Crystal; Symmetry; System; Method; Remark; Result
Ti6AlAs2; P31m; neutral Ti vacancy (11-fold site), 27-atom cell, from the pure elements; r2SCAN-L; doubtful: it includes the strain energy of another functional's geometry; E_form 1.02 eV
Ca4InZn3(100) surface; I4/mmm, no. 139; 5.2 Å thick film; r2SCAN+D3(BJ)-ATM; -; γ_surf 0.80 J/m^2